{"formula": "La21Mn8C12Sb7", "sg": "Fm-3m", "case": "121Sb nuclear gamma resonance (NGR) spectrum", "xc": "r2SCAN", "⟨δ⟩ relative to InSb [mm/s]": 1.36}
{"formula": "RbV3Sb5", "sg": "P6/mmm", "case": "121Sb nuclear gamma resonance (NGR) spectrum", "xc": "r2SCAN+rVV10", "⟨δ⟩ relative to InSb [mm/s]": -1.04}
{"formula": "LaMgSb3", "sg": "Pbcm", "case": "121Sb nuclear gamma resonance (NGR) spectrum", "xc": "r2SCAN+rVV10", "⟨δ⟩ relative to InSb [mm/s]": -0.47}
{"formula": "BeSb2", "sg": "C2/c", "case": "121Sb nuclear gamma resonance (NGR) spectrum", "xc": "r2SCAN+rVV10", "⟨δ⟩ relative to InSb [mm/s]": 0.15}
{"formula": "Er3Pd8Sb4", "sg": "Fm-3m", "case": "121Sb nuclear gamma resonance (NGR) spectrum", "xc": "r2SCAN", "⟨δ⟩ relative to InSb [mm/s]": 2.49}
{"formula": "Sr3AlSb3", "sg": "Cmce", "case": "121Sb nuclear gamma resonance (NGR) spectrum", "xc": "r2SCAN+rVV10", "⟨δ⟩ relative to InSb [mm/s]": 1.26}
{"formula": "Sr2Ni4ZnSb3", "sg": "P-4m2", "case": "121Sb Mössbauer spectrum", "xc": "r2SCAN", "⟨δ⟩ relative to InSb [mm/s]": 1.84}
{"formula": "Ca2Pd3PtSb4", "sg": "P-4m2", "case": "121Sb nuclear gamma resonance (NGR) spectrum", "xc": "r2SCAN", "⟨δ⟩ relative to InSb [mm/s]": 0.34}